compound	case	theory	remark	result
gas-phase reaction BMe2(tBu) → BMe2 + tBu	-	a collision-limit estimate on ωB97M-V//PBE0-D3(BJ)	not checked against measurements	upper limit of log10 k∞ (k∞ in s⁻¹) at 200 °C -23.3; upper limit of log10 k∞ (k∞ in s⁻¹) at 300 °C -15.7; upper limit of log10 k∞ (k∞ in s⁻¹) at 400 °C -10.4
hydroxylated MgO(111) (13.1 bridging OH/nm²)	C atom (in C3H9Si; bonded to 3 H and Si; one of 3 alike) of the adsorbed product of the step O-H* + SiMe3(NMe2) → O-SiMe3* + HNMe2, coverage 1.09 per nm²	r2SCAN on r2SCAN+rVV10 geometries	the product may have lower forms	C Bader charge (ground state) -0.70 e; final-state partial charge on C from Bader analysis, including the charge of the core hole -1.38 e; screening electrons gained by the adsorbate with the core hole (Bader count, which overstates charge transfer) 0.11